Calculated properties

We ran optB86b-vdW on r2SCAN geometries on osmium hopping between interstitial positions in cubic trinickel silicide (Ni3Si) in Pm-3m (remark: not checked against measurements; a lower path may be missing) and found that its migration energy in the (010) plane is 1.07 eV, its migration barrier in all three dimensions is 1.34 eV and its dissolution energy of Os at the rate-limiting saddle point (reference: bulk osmium) is 5.59 eV.
When a defect pair of a silicon-for-hafnium substitution and a niobium-for-hafnium substitution in monoclinic hafnium oxide (total magnetization (μB): 2 for q = -1, 1 for q = -2, metastable minimum for q = -2) is calculated with HSE06, the mass-weighted displacement ΔQ between charge states -1 and -2 is 2.45 amu^½ Å and the max. atomic displacement, -1/-2 is 0.13 Å.
When the gas-phase ligand-exchange reaction ReF6 + AlCl3 → ReClF5 + AlCl2F is calculated with transition-state theory with Eckart tunneling on r2SCAN-D4//ωB97X-D3(BJ) (remark: not checked against measurements; overstated, as the saddle lies below the reactants; strong spin-orbit coupling is left out), the log10 k_HPL at 100 °C (k in cm³/molecule/s) is -13.8, the log10 k_HPL at 200 °C (k in cm³/molecule/s) is -14.0, the log10 k_HPL at 300 °C (k in cm³/molecule/s) is -14.2 and the log10 k_HPL at 400 °C (k in cm³/molecule/s) is -14.3.
We ran ωB97M-V//ωB97X-D3(BJ) on the gas-phase ligand exchange WO2Cl2 + Ga(CH3)3 → WO2(CH3)Cl + Ga(CH3)2Cl (remark: not checked against measurements; DFT didn't confirm the whole path; part of the path wasn't followed, so the barrier may be higher) and found that its Δ‡H at 298 K referenced to the separated reactants (singlet reaction path) is -12.6 kJ/mol.
We ran transition-state theory on rev-vdW-DF2//r2SCAN+rVV10 on the reaction N-H* + N-AlMe(OiPr)* → (N)2Al(OiPr)* + CH4 (later ligand exchange; following N-H* + AlMe2(OiPr) → N-AlMe(OiPr)* + CH4; the grafted Al is bonded to one N and two NH2 of the surface) on β-Si3N4(0001) with 6.0 NH2 and 6.0 NH per nm² (1.50 nm² cell) (remark: r2SCAN+rVV10 missed its lab check on barriers; a higher saddle may lie on the way; other bonds change too) and found that its barrier-crossing rate constant at 100 °C expressed as log10(k/s⁻¹) is 1.0, its barrier-crossing rate constant at 200 °C expressed as log10(k/s⁻¹) is 3.6, its barrier-crossing rate constant at 300 °C expressed as log10(k/s⁻¹) is 5.3 and its barrier-crossing rate constant at 400 °C expressed as log10(k/s⁻¹) is 6.5.
When the Ru(acac)2(CO)2/N2H4 thermal ALD process for Ru on Ru(10-11) (doses: 10 Pa for 2 s then 100 Pa for 10 s, with 5 s purges, acac: acetylacetonate) is calculated with a mean-field microkinetic model on r2SCAN+rVV10//rev-vdW-DF2 (worse than guessing on published processes) (remark: this model missed its lab check; the precursor already loosens a ligand as it lands; the model has no sink for the precursor's carbon, so any that stays limits growth; no sign that the precursor is stable), the ALD window upper limit (scan range 50–400 °C) is 400 °C.
When the reaction Ru(EtCp)2* → Ru(cyclo[C(CHCH3)CHCHCHCH])(EtCp)* + H* on Al-terminated RuAl(100) precovered with 1.9 (EtCp) per nm² (slab area 1.61 × 10⁻¹⁴ cm² per cell) is calculated with optB88-vdW//rev-vdW-DF2 (remark: the same calculation in rev-vdW-DF2 missed its lab check on clean surfaces' barriers; the layer has a lower arrangement that the search missed; the layer rearranges into a higher form than its reference, and a lower one may exist; the search may have missed a lower arrangement of the layer), the forward barrier Ea,fwd, referenced to the adsorbed reactant is 1.68 eV, the transition-state energy referenced to the vapor-phase reactant is 0.51 eV and the TS energy shift, covered minus clean surface, gas-referenced is 0.12 eV.
When the aqueous cleavage of the Ge-O bond of GeH(SiH3)2-OH (a cluster model of SiGe) by F⁻ (3 further explicit waters, etchant at 1 mol/L, associative path) is calculated with PBE0-D3(BJ)/SMD//B3LYP-D4 (remark: this method missed its lab check; in ωB97M-V/SMD it lies below a neighboring minimum, so is no barrier from that side), the Gibbs energy change from the separated reactants to transition state 2 (Ge–O bond scission accompanied by 2 hydrogen transfers) at 25 °C is 83.5 kJ/mol.
When the band of the O-H stretch of hydrogen-bonded OH bonded to Hf and Si (one mode per cell) at the reacting site before the step O-HfCl3* + H2Se → O-HfCl2(SeH)* + HCl (earlier: HfCl4 binds at O-H and loses Cl as HCl) on α-cristobalite SiO2(101) surface with 4.9 single silanol groups per nm² (computational cell 1.6 nm² in area) is calculated with HSE06-D3(BJ), the average length of the stretching bonds is 0.971 Å.
We ran HSE06 on r2SCAN geometries on a metal with a share of the trapped electrons at an O vacancy (charge 0) in amorphous 1:3:6 indium-gallium-zinc oxide (remark: such values missed their lab check; a learned potential made the glass; some sites may ionize in a larger cell; some sites include a lasting rearrangement of the glass) and found that its maximum magnitude of C_Q(⁷¹Ga) over 31 such Ga sites is 58.2 MHz and its 1σ scatter in the magnitude of C_Q(⁷¹Ga) over 31 sites occupied by Ga is 9.8 MHz.
When F on O's site next to Ti on Zr's site in monoclinic ZrO2 in P21/c (in its lowest form at each charge) is calculated with r2SCAN (remark: not checked against measurements), the transition level ε(+1/0) measured from the VBM is 3.01 eV, the ∂(ε(+1/0) − E_VBM)/∂P is 14 meV/GPa and the pressure derivative of the (+1/0) level depth below the conduction-band minimum is -13 meV/GPa.
We ran r2SCAN+rVV10 on a W vacancy near the interface of amorphous HfO2 on monolayer WS2 (z = 3.1 Å into the ML WS2 from interface 2, site with 6 S nearest neighbours) (remark: one site in one model; shallow levels aren't counted; includes a wider rearrangement of the stack; the carrier is trapped on other atoms nearby) and found that its q_stable at EF = EV(monolayer WS2) is 3 e and its net charge of the most stable defect state when the Fermi level is aligned with the CBM of the WS2 monolayer is -3 e.
When the aqueous cleavage of the Si-C bond of SiF3-CH3 (a cluster model of a low-k organosilicate) by water (6 further explicit waters, in pure water, associative path) is calculated with ωB97M-V/C-PCM//B3LYP-D4 (remark: this method missed its lab check; in ωB97M-V/SMD it lies below a neighboring minimum, so is no barrier from that side), the free energy of the second transition state (2 hydrogen transfers) with respect to the isolated reactants at 25 °C is 38.7 kJ/mol.
We ran PBEsol on Co substituting for Si at the (114)[1-10] symmetric tilt grain boundary in C11b MoSi2 (one solute atom per 0.81 nm²) (remark: not checked against measurements) and found that its segregation energy at the most stable site, relative to a substitutional site in bulk MoSi2 (negative = favorable segregation) is -3.15 eV.
When the band of the O-H stretch of weakly hydrogen-bonded OH bonded to Ga and In (one mode per cell) at the reacting site before the step O-Si(SiCl3)Cl2* + H2O → O-Si(SiCl3)Cl(OH)* + HCl (earlier: Si2Cl6 binds at O-H and loses Cl as HCl; SiCl3 = trichlorosilyl) on amorphous InGaZnO4 with 6.9 OH per nm² (1.2 nm² cell) is calculated with rev-vdW-DF2 (remark: one small patch, and a learned potential made the glass), the average length of the stretching bonds is 0.978 Å.
When pyridine adsorbed on hydroxylated α-Al2O3(1-102), with 4.1 terminal OH and 4.1 bridging OH per nm² (adsorbed as the whole molecule, 0.82 per square nanometre) is calculated with r2SCAN+rVV10, the length of the shortest adsorbate-to-surface N-Al bond is 2.03 Å and the maximum change in C–N bond length upon adsorption is 0.011 Å.
When a defect pair of a vanadium-for-silicon substitution and a beryllium-for-silicon substitution in 4H-silicon carbide (4H polytype, charge -2, spin 1/2, on the hexagonal site of Si and the quasi-cubic site of Si, about Cs symmetry, nucleus: Si with 4 C at 1.85 to 1.89 Å, 3.15 Å from the atom with the most spin, mean of 2 alike) is calculated with HSE06 (remark: the isotropic part lacks core polarization), the ²⁹Si A-tensor principal component of least magnitude is -17.5 MHz, the intermediate-magnitude principal value of the ²⁹Si hyperfine tensor is -18.0 MHz and the largest-magnitude principal value of the ²⁹Si hyperfine tensor is -21.5 MHz.
When an N atom (bonded to 1 H at 1.01 Å and 2 Si at 1.67 to 1.72 Å; 5.7 Å from the defect's centre; 1.5 Å into the amorphous Si3N4 from the interface) at an N vacancy (charge 0; spin moment 1 μB; 1.2 Å into the amorphous Si3N4 from the interface) in a stack of Si(111) with an overlayer of Si3N4 is calculated with HSE06 ΔSCF (remark: atoms' shifts narrowly missed their lab check; one small model of the interface; the mean of any spin-split line), the N 1s chemical shift relative to the same atom in the absence of the defect is -0.06 eV.
We ran PBEsol on Re_3 cluster on the clean AlN(10-10) surface (lowest-energy structure found, unreacted with the surface) (remark: the same calculation in r2SCAN+rVV10 missed its lab check; a cluster changed between flat and heaped in this method) and found that its cluster binding energy per atom vs. separated adatoms on the surface (positive = bound) is 2.06 eV, its E_detach (one atom to an isolated adatom) is 2.68 eV, its E/atom above the bulk metal is 3.32 eV and its binding energy per atom relative to free atoms (positive = bound) is 5.46 eV.
When an ordered monolayer of the thiol C4H10S (R-SH → RS* + ½ H2, R = butyl) on bare Cu(110) substrate (coverage 4.46 molecules nm⁻², 2 per surface cell) is calculated with rev-vdW-DF2 (remark: without the metal adatoms that real thiolates bind), the tail gauche bond count is 0 per cell, the mean number of surface anchoring bonds is 2 per molecule and the average S–Cu bond length (molecule–surface) is 2.24 Å.
We ran RPBE on Si substituting for Sc at the coincidence interface of Al3Sc(111) with Si-terminated 3C-SiC(111) (1.16 nm² of interface per solute atom, surface cell ratio 4:13, relative rotation 13.9°, residual SiC strain 4.1% / 4.1%) (remark: not checked against measurements; an idealized interface, with no sites tried inside the SiC) and found that its segregation energy at the most stable site, relative to a substitutional site in bulk Al3Sc (negative = favorable segregation) is -1.51 eV.
When a defect pair of interstitial gallium and a cadmium-for-gallium substitution in wurtzite gallium nitride (charge +1, spin 1/2, about Cs symmetry, nucleus: N with 4 Ga at 1.94 to 1.95 Å, 4.88 Å from the atom with the most spin) is calculated with HSE06 (remark: this charge is never the stable one), the ¹⁴N Fermi contact hyperfine constant is 3.71 MHz, the ¹⁴N anisotropic hyperfine constant b (A∥ = a + 2b) is 0.34 MHz, the spin density integrated over the atom's Voronoi cell is 0.007 electrons, the integrated s spin density inside the atomic PAW sphere is 0.001 electrons and the l = 1 component of the spin population in the atom's PAW sphere is 0.004 electrons.
We ran PBEsol on r2SCAN+rVV10 geometries on a wurtzite Zn0.67Mg0.33O(0001) film sandwiched between V-terminated VN(111) electrodes under short-circuit conditions (rock-salt VN contacts strained to fit a film 8 cation layers thick, ordered alloy with the less common cation in zigzag chains, single polarization domain) (remark: not checked against measurements; an electrode reconstructed; an interface reacted; carriers spilled into the film in r2SCAN+rVV10, so barriers and fields reflect a pinned band edge, not the interface) and found that its E⊥ in the film (normal to the film plane, negative if opposing P) is 7.4 MV/cm.
We ran PBEsol on HSE06 geometries on a defect pair of an yttrium-for-hafnium substitution and a gallium-for-hafnium substitution in ordered Hf0.5Zr0.5O2 in Pc (polar orthorhombic phase, Hf and Zr in alternate (001) planes, charge -1, spin 1/2, about C1 symmetry, nucleus: Zr with 7 O at 2.02 to 2.27 Å, 2.27 Å from the atom with the most spin) (remark: a lower, rearranged state exists) and found that its quadrupolar coupling constant of ⁹¹Zr is -32.2 MHz and its spin density integrated over the atom's Voronoi cell is -0.007 electrons.
When NH3-facilitated water attack on cluster-modeled WO3 (WO2(OH)-OWO2OH) with W-O bond rupture in an aqueous medium (3 extra explicit H2O, [etchant] = 1 M, hydrolysis pathway) is calculated with LC-ωPBE-D3(BJ)/SMD//B3LYP-D4 (remark: this method missed its lab check; the vibrations don't confirm a saddle; the metal has fewer neighbors than in many solids, so may react far more easily than its film; the metal may hold too few waters; ωB97M-V's barriers on metals are below measured ones; forms with a further bridge, which can be much lower, were left out), the activation free energy at 25 °C (largest rise from the reactants or any earlier minimum) is 44.7 kJ/mol and the log10 of the Eyring rate constant per bond (s⁻¹) at 25 °C and 1 M etchant is 5.0.
We ran PBEsol on a free-standing 0.79 nm thick (0001) film of hexagonal cobalt (Co) in P6_3/mmc (slab of 4 atomic layers, ordered H adlayer (9.6 atoms/nm²) on the top surface) and found that its adsorbate height h_H measured from the film's topmost atom is 0.94 Å and its shortest H(ads)–Co interatomic distance is 1.69 Å.
We ran rev-vdW-DF2 on an overlayer of P adatoms on the Al/Cu-terminated θ-phase CuAl2(101) surface (slab area 1.41 × 10⁻¹⁴ cm² per cell) and found that its work function at an adsorbate density of 0.7 nm⁻² is 4.58 eV, its average net Bader charge on each adsorbate at 0.7 nm^-2 is -1.77 e, its work function at an adsorbate density of 2.1 nm⁻² is 4.53 eV, its average net Bader charge on each adsorbate at 2.1 nm^-2 is -1.75 e, its work function at an adsorbate density of 4.3 nm⁻² is 4.48 eV and its average net Bader charge on each adsorbate at 4.3 nm^-2 is -1.72 e.
When P42/nmc tetragonal ZrO2, Ga on 12.5% of cation sites, compensating O vacancies on 3.12% of O sites (Zr28Ga4O62 SQS supercell, one configuration, matched to the polar phase's (111) plane at 0% biaxial strain, own lowest-energy orientation) is calculated with HSE06 on r2SCAN+rVV10 geometries (remark: not checked against measurements; the tetragonal cell is distorted, and is tetragonal only on average), the calculated band-gap energy (counting any defect levels) is 5.4 eV.
We ran BEEF-vdW on rev-vdW-DF2 geometries on an ordered monolayer of the carboxylic acid C12H22O2 (R-COOH → RCOO* + H*, R = undec-10-enyl, H* on a surface anion) on bare rutile TiO2(110) (coverage 3.49 molecules nm⁻², 2 per surface cell) (remark: this kind of calculation missed its lab check; sensitive to the slab's thickness; such changes were mostly too negative; protons moved, so the layer isn't quite the equation's product) and found that its Φ_coated − Φ_uncoated (step in E_vac at zero band bending) is -1.35 eV.
We ran DD-PBE0 on HSE06 geometries on a cobalt interstitial defect in zinc blende Si0.5Ge0.5 in F-43m (an ordered alloy, charge 0, spin 3/2, about Td symmetry, nucleus: Si with 4 Ge at 2.40 Å, 7.21 Å from the atom with the most spin, mean of 4 alike) and found that its spin density integrated over the atom's Voronoi cell is 0.003 electrons.
We ran harmonic transition-state theory on optB88-vdW//rev-vdW-DF2 on the reaction NH3* → NH2* + H* on Mo(110) precovered with 2.3 (EtCp) per nm² (1.75 nm² cell) (remark: the same calculation in rev-vdW-DF2 missed its lab check on clean surfaces' barriers; any barrier to entering the layer is left out) and found that its log10 of the reactive sticking probability at 300 °C, assuming no blocking by the layer is -3.2.
When the aqueous cleavage of the Si-O bond of SiF3-OSi(OH)3 (a cluster model of SiO2) by H3PO4 (6 further explicit waters, etchant at 1 mol/L, associative path) is calculated with r2SCAN-D4/SMD//B3LYP-D4 (remark: this method missed its lab check), the complexation free energy at 25 °C (reactant complex minus separated reactants) is 13.3 kJ/mol, the free energy of intermediate 1 (adduct) at 25 °C with respect to the separated reactants is 3.5 kJ/mol, the Gibbs energy at 25 °C of the second transition state, where the silicon–oxygen bond forms, referenced to infinitely separated reactants is 22.0 kJ/mol, the ΔG of the second intermediate vs. separated reactants (adduct, 25 °C) is 2.3 kJ/mol, the ΔG(TS3, H transfer) vs. separated reactants at 25 °C is 17.0 kJ/mol and the ΔG(separated reactants → adduct IM3) at 25 °C is 12.4 kJ/mol.